DFT-HSE06 predicts that CAsOF₇ (Cm, monoclinic) has a calculated E_g of 7.39 eV.

DFT-r2SCAN gives WTcSiP (Pmm2, orthorhombic) a calculated E_g of 0.00 eV.

DFT-HSE06 predicts that TmScRh₂Te₂ (I4̄2d, tetragonal) (remark: 4f levels left out) has a calculated E_g of 0.80 eV.

DFT-HSE06 predicts that NaLiTlBi (F4̄3m, cubic) (remark: without spin-orbit coupling) has a calculated E_g of 0.26 eV.

DD-r²SCANH with spin-orbit coupling predicts that Ga₂MoN₄ (R3̄, rhombohedral) has a calculated E_g of 3.30 eV.

DFT-HSE06 gives half-Heusler TiNiPb a calculated E_g of 0.44 eV.

TASK predicts that CdZnSiTe₄ (I4̄, tetragonal) has a calculated E_g of 2.55 eV.

DFT-HSE06 gives cubic BaSnO3 (Pm-3m) a calculated E_g of 2.51 eV. In experiments on BaSnO3 (Pm-3m), the band gap is 3.1 eV (perovskite).